With LDA, we obtain for a free-standing 2D crystal of GaTlSeTe (space group P3m1) (1 layer thick) (remark: doubtful: it includes the strain energy of another functional's geometry) an energy of formation of -0.16 eV per atom.